Simulation summary

HSE06+D3(BJ) predicts that a P atom occupying a Se lattice site (PSe) (next to 2 Hf and 1 Ti) in Hf3S5Se3Ti (Cm, no. 8) (substitution level 1/9) (remark: doubtful: it includes the strain energy of another functional's geometry) has a substitutional energy of 2.54 eV.
PET-OMAD-S (machine-learned potential) predicts that Ir4PSb3ScTa2Y (Pm, no. 6) has a bulk modulus B of 144 GPa.
vdW-DF predicts that a neutral Zn vacancy (site 2 of 4) in Mg4LaZn8 (C2/m) (26-atom cell, from the pure elements) (remark: doubtful: it includes the strain energy of another functional's geometry) has a formation enthalpy of 0.97 eV.
BEEF-vdW predicts that a Sr atom occupying a Ba lattice site (SrBa) in Ag3Al4Ba2Ga (C222, no. 21) (substitution level 1/6) has a DOS within ~0.4 eV of EF of 0.548 states/eV per atom.